Computed values

Task: estimate the GGA-PBEsol result for the band of the symmetric C-H stretch of CH2 bonded to C and Ru (2 modes per cell) at the reacting site after the step O-H* + Ru(EtCp)(dmpd) → O-Ru(dmpd)* + EtCpH (dmpd = 2,4-dimethylpentadienyl) on α-cristobalite SiO2(101) with 4.9 single silanols per nm² (1.6 nm² cell) (remark: not checked against measurements; the product may have lower forms; rough, from few k-points).
Answer: IR band intensity per simulation cell (sum over both field directions parallel to the surface) 29 km/mol